Calculated properties

crystal & symmetry & system & method & result \\
\hline
Li13Sn5 & P-3m1 & (10-11) surface, ending in Sn over Li, Li, Li, Li, Sn, Li, Li and Sn and, on the other side, ending in Li over Li, Li, Li, Sn, Li, Li and Sn & DFT (r2SCAN) & mean surface energy 0.77 J/m²; mean tensile surface stress averaged over directions 0.2 N/m \\
Ta$_2$NbW$_3$Mo$_6$ & Immm, no. 71 & (011) facet, top layer Nb, then Mo & DFT (r2SCAN) & work function 3.63 eV \\